DFT results

CaPb₂TeO₆ (space group C2/m) by DFT-r2SCAN -> volume per atom 14.3 Å^3/atom
TiNbWN3 (space group P-6) by DFT-HSE06 (remark: doubtful: it includes the strain energy of another functional's geometry) -> formation enthalpy -1.17 eV atom⁻¹